First-principles data

Ti2PoO6 (space group Pnma) was studied in HSE, where its cell volume per atom equals 12 Å^3/atom.